Simulation summary

LDA gives a Sr_{Ba} center in monoclinic BaMgAg2In2 (space group C2/m) (1/4 substitution) a density of states within about 0.4 eV of the Fermi level of 0.485 states/eV per atom. GGA-PBEsol predicts that monoclinic PbCd2SeTe2 (space group Cm) has a hole mass (harmonic mean over directions) of 0.615 m_e. GGA-PBEsol predicts that a S_{O} center (site 3 of 5) in monoclinic Lu2TiSiO7 (space group Cm) (1/21 substitution) has a substitution energy of 3.76 eV. r²SCAN predicts that monoclinic ordered In0.2Ga0.6Al0.2P (010) (space group Cm) (3.9 Å thick film) has an ionization potential of 5.90 eV.